First-principles data

Formula  Symmetry  System  Functional  Remark  Result
Si₂CGe  P3m1  -2.4% axial strain in the [0001] direction  WC  -  density of states within about 0.2 eV of the Fermi level 0.204 states/eV per atom; mean Fermi velocity 4.597 10⁵ m/s
ZrSi5Ge6  P3m1  -  PET-MAD-S 1.6 (machine-learned potential)  -  volume 22.5 Å³/atom
NiZnSn2  P-3m1  -3% biaxial strain in the (0001) plane  DFT-PBE  -  density of states at the Fermi level 0.418 states/eV per atom; mean Fermi velocity 8.430 10⁵ m/s; mean in-plane stress, positive in tension -4.916 GPa
Ca₂PbF₆  P3̄m1  -  PET-MAD-S 1.6 (machine-learned potential)  without LO-TO splitting  top optical phonon 386 cm-1
ordered AlP₀.₆As₀.₄  R3m  -  revPBE+D3(BJ)  -  hole mass (harmonic mean over directions) 0.304 m_e
V₃TiO₈  P2/m  -  DFT-r2SCAN  -  lattice constant a 4.560 Å; lattice constant b 2.868 Å; lattice constant c 9.146 Å; density 4.563 g/cm³; mean distance to the nearest neighbour 1.908 Å; β of the conventional cell 90.37 °
In4PAs2Sb  Pmm2  +1.2% biaxial strain in the (001) plane  GFN1-xTB (tight binding)  -  volume 29.2 Å³/atom
Sb₂AlP₂As  P3m1  -  DFT-PBE  doubtful: the gap is so narrow that the bands may be inverted  hole mass (harmonic mean over directions) 0.498 m_e